{"compound": "WS2 multilayer (6 layers, AbA/BcB/AbA/BcB/CaC/AbA stacking, bottom to top)", "system": "site letters run upward through the stack, cations lowercase and anions uppercase", "method": "rev-vdW-DF2", "remark": "not checked against measurements; this method probably binds layers somewhat too strongly", "interlayer binding energy per interface [meV Å⁻²]": 22.58}